Calculated properties

chromium diantimonide (CrSb2) (No. 58), (001) surface, t_film = 7.9 Å | PBE | magnetization M 1.08 μ_B/atom
Fe-Co-Ni compound FeCoNi, (100) film, film thickness ca. 12 Å, {0001} surface in the underlying hexagonal setting | r2SCAN | magnetization M 1.70 μ_B/atom
iron indium carbide (Fe3InC) (No. 221) | PBEsol | magnetization M 0.65 μ_B/atom
iridium cobalt cadmium silicide (IrCoCdSi) (No. 99), (110) surface, t_film = 8.0 Å | LDA | magnetization M 0.13 μ_B/atom
Mn-Fe-Pd-Ni compound MnFePdNi (No. 99) | optB88-vdW | magnetization M 1.85 μ_B/atom
Co-Fe compound CoFe (No. 221), (110) surface, t_film = 11.9 Å | PBEsol | magnetization M 2.22 μ_B/atom
nickel(III) oxide (Ni2O3) (No. 167) | LDA | magnetization M 0.00 μ_B/atom
ordered NiGe0.5Si0.5, (100) film, ≈9 Å thick, Ge → V substitution at the outermost Ge sites | PBE | magnetization M 0.26 μ_B/atom
chromium silicon telluride (CrSiTe3) (No. 148), sheet, 2-layer-thick film | r2SCAN+rVV10 | magnetization M 0.60 μ_B/atom
Ru-Co compound RuCo2, (100) film, ~9 Å slab cut parallel to {10-12} of the hexagonal parent structure, with Al occupying the outermost Co sites | PBEsol (remark: doubtful) | magnetization M 0.42 μ_B/atom
FeSe, (10-10) film, about 10 Å thick, with Te for the outermost Se | LDA | magnetization M 0.95 μ_B/atom
IrCo6 (R-3) | revTPSS | magnetization M 1.53 μ_B/atom